Computed values

- the gas-phase ligand exchange PtH(CH3)(CO)2 + SiH4 → PtH2(CO)2 + SiH3CH3: ωB97M-V//ωB97X-D3(BJ) (remark: not checked against measurements) enthalpy of reaction at 298 K -51.5 kJ mol⁻¹, Gibbs free energy change for the reaction at 100 °C and 1 bar -54.9 kJ mol⁻¹, Gibbs free energy change for the reaction at 200 °C and 1 bar -56.3 kJ mol⁻¹, Gibbs free energy change for the reaction at 300 °C and 1 bar -57.9 kJ mol⁻¹, Gibbs free energy change for the reaction at 400 °C and 1 bar -59.6 kJ mol⁻¹